intermetallic Li9Al4 (P-1), Si at the Al position (site 2 of 2), on 1 of 8 sublattice sites
functional: PBE
substitution energy: -0.29 eV

rock-salt PbTe (Fm-3m), Bi substituting for Pb, 1 in 16
functional: r2SCAN
remark: doubtful
substitution energy: 1.16 eV

GeSe (germanium selenide), C at the Ge position in a sheet, in-plane biaxial strain ε = +0.75%, substitution fraction 1/16
functional: LDA
substitution energy: 3.54 eV

zinc-blende indium antimonide, As at the Sb position, on 1 of 16 sublattice sites
functional: PET-MAD-S 1.6 (machine-learned potential)
substitution energy: -0.15 eV

sulvanite copper niobium sulfide (P-43m), Ta at the Nb position, on 1 of 4 sublattice sites
functional: r²SCAN+SOC
substitution energy: -0.03 eV

ordered AlAs0.75Sb0.25 (Pmm2), Se at the Sb position, on 1 of 4 sublattice sites
functional: SevenNet-0 (machine-learned potential)
substitution energy: -1.00 eV

layered hexagonal aluminum nitride (P6_3/mmc), Ga at the Al position, on 1 of 16 sublattice sites
functional: PET-OMat-S+D3(BJ) (machine-learned potential)
substitution energy: 2.37 eV

PbSbS2Br (C2/m), Cl at the S position (4-fold site), on 1 of 12 sublattice sites
functional: PBE
substitution energy: -0.39 eV

L12 MnPt3 (Pm-3m), Cu at the Mn position, on 1 of 8 sublattice sites
functional: PBE
substitution energy: 0.98 eV

TaMoS4 (tantalum molybdenum sulfide) (P-6m2), Nb at the Mo position, 1-in-4 doping, with -1.2% equibiaxial strain parallel to (0001)
functional: PET-OMat-S (machine-learned potential)
remark: doubtful: it includes the strain energy of another functional's geometry
substitution energy: -0.38 eV

wurtz-stannite Li2CdSnS4, As at the S position (site 2 of 3), on 1 of 16 sublattice sites
functional: PBEsol+D3
remark: doubtful: it includes the strain energy of another functional's geometry
substitution energy: 2.53 eV

Hf2TiC3 (hafnium titanium carbide) (P2/m), vanadium at the Ti position, on 1 of 4 sublattice sites
functional: r2SCAN
substitution energy: 1.36 eV

CaFCl (P63/mmc), Sc substituting for Ca, 1 in 8
functional: PBE
remark: doubtful: it includes the strain energy of another functional's geometry
substitution energy: 2.30 eV

α-tin (Fd-3m), substitutional P atom, on 1 of 32 sublattice sites
functional: LDA
remark: doubtful
substitution energy: 0.65 eV

KO3Br (R3m), Na at the K position, on 1 of 7 sublattice sites
functional: SevenNet-l3i5 (machine-learned potential)
substitution energy: 0.57 eV

ScInO3 (scandium indium oxide) (R32), Ge at the In position, on 1 of 8 sublattice sites
functional: PBE
substitution energy: 1.57 eV

Pb2ZrTiO6 (P4mm), Cl substituting for O (next to 1 Zr), 1 in 18
functional: PBEsol
substitution energy: 3.20 eV

TaWGe2Si2 (Amm2), Al at the Ge position (next to 5 Si, 2 Ta and 3 W), on 1 of 12 sublattice sites
functional: PBEsol
substitution energy: -0.03 eV

Zr4C3N (Pm-3m), F at the C position, on 1 of 12 sublattice sites
functional: PBE
remark: doubtful
substitution energy: -2.86 eV

Ti2AlC MAX phase, Zr at the Ti position, on 1 of 16 sublattice sites
functional: PET-OMat-S (machine-learned potential)
substitution energy: 0.38 eV

Ag5PS4Cl2 (Amm2), As at the S position (4-fold site), on 1 of 12 sublattice sites
functional: PET-OMat-S (machine-learned potential)
substitution energy: 1.29 eV

Cs2PtC2 (P-3m1), Cu substituting for Pt, 1 in 6
functional: SevenNet-0 (machine-learned potential)
substitution energy: 0.83 eV

Mg6Cu16Si7-type Hf6Ni16Ge7, In at the Ge position (site 2 of 2), on 1 of 7 sublattice sites
functional: PBEsol
substitution energy: 1.59 eV

ordered Ge1.5Si1.5N4 (Cc), Sb at the Ge position (site 2 of 3), on 1 of 6 sublattice sites
functional: BLYP
remark: doubtful: it includes the strain energy of another functional's geometry
substitution energy: 3.79 eV